{"compound": "defect-free freestanding 1H-MoS2 monolayer with one Br atom on it", "system": "at the transition state for passing through", "method": "r2SCAN+rVV10", "remark": "bonds of the sheet break open; new bonds form within the sheet; the top may be in a higher spin state", "calculated gap between the highest occupied and lowest unoccupied states at Γ for a sheet supercell of 81 atoms [eV]": 0.34}
{"compound": "one Se atom on free-standing monolayer h-BN with a six-atom hole (one ring) whose 6 rim atoms each carry one H", "system": "where it lands", "method": "HSE06-D3(BJ) on r2SCAN+rVV10 geometries", "calculated gap between the highest occupied and lowest unoccupied states at Γ for a sheet supercell of 72 atoms [eV]": 3.81}
{"compound": "free-standing monolayer h-BN with a Stone-Wales defect", "system": "in a periodic sheet of 72 atoms", "method": "HSE06-D3(BJ) on r2SCAN+rVV10 geometries", "calculated gap between the filled and empty levels at Γ [eV]": 4.72}
{"compound": "one S atom on free-standing monolayer 1H-WS2 with one S vacancy in the upper face", "system": "where it lands from above", "method": "HSE06-D3(BJ) on r2SCAN+rVV10 geometries", "calculated gap between the highest occupied and lowest unoccupied states at Γ for a sheet supercell of 80 atoms [eV]": 2.32}
{"compound": "one H2 molecule on free-standing monolayer 1H-MoSe2 with a vacancy of one Mo and three of its Se neighbours (cut from the upper face)", "system": "in its physisorption well on the upper side", "method": "HSE06-D3(BJ) on r2SCAN+rVV10 geometries", "remark": "the defect has reconstructed, with an atom moved to another site; the molecule can also react with the sheet", "calculated gap between the highest occupied and lowest unoccupied states at Γ for a sheet supercell of 77 atoms [eV]": 1.30}